Computed values

TiTa3C4 [Pm-3m], partner: Cu(001)
functional: r2SCAN+rVV10
work of adhesion to Cu(001) (r2SCAN+rVV10): 2.43 J m⁻²

monoclinic Y₅ZrN₆ [C2/m]
functional: r2SCAN+rVV10
work of adhesion to Cu(001) (r2SCAN+rVV10): 1.96 J m⁻²

Y2Ni3B6 [Cmmm]
functional: r2SCAN+rVV10
work of adhesion to Cu(001) (r2SCAN+rVV10): 3.35 J m⁻²

face-centered cubic Co, partner: Cu(001), face: (0 0 1)
functional: r2SCAN+rVV10
work of adhesion to Cu(001) (r2SCAN+rVV10): 4.41 J m⁻²
r2SCAN+rVV10 wetting ratio with Cu(001): 1.077
interface energy with Cu(001) (r2SCAN+rVV10): 0.48 J m⁻²

Y3Zr2N4 [P-3m1]
functional: r2SCAN+rVV10
work of adhesion to Cu(001) (r2SCAN+rVV10): 3.30 J m⁻²

orthorhombic YTaN₂ [Pnma], partner: Cu(001), face: (0 1 0)
functional: r2SCAN+rVV10
work of adhesion to Cu(001) (r2SCAN+rVV10): 2.47 J m⁻²
r2SCAN+rVV10 wetting ratio with Cu(001): 0.60
interface energy with Cu(001) (r2SCAN+rVV10): 2.00 J m⁻²

orthorhombic Y₃HfN₄ [Cmmm]
functional: r2SCAN+rVV10
work of adhesion to Cu(001) (r2SCAN+rVV10): 2.21 J m⁻²